{"compound": "gas-phase dissociation Rh(Me-amd)(CO) → Rh(CO) + Me-amd", "system": "Me-amd: N,N'-dimethylacetamidinato", "method": "r²SCAN-D4//ωB97X-D3(BJ)", "remark": "not checked against measurements", "energy required to break the bond at T = 0 K [eV]": 3.25}
{"compound": "wurtzite CoO(0001) with 5.7 bridging OH per nm² (a model of cobalt's native oxide), carrying the product of MoCl5 → MoCl4* + Cl*", "system": "reaction MoCl4* + H2 → MoHCl3* + HCl, 1.40 nm² supercell, gas pressure 10 Pa", "method": "transition-state theory on optB88-vdW//r²SCAN+rVV10", "remark": "not checked against measurements; other bonds change too; the precursor's own reaction is doubtful; this method nearly closes the oxide's gap", "activation energy from the local Arrhenius slope for gaseous product desorption at 250 °C [eV]": 0.91, "log10 k_des (k_des in s⁻¹) for the gaseous product at 250 °C": 6.8}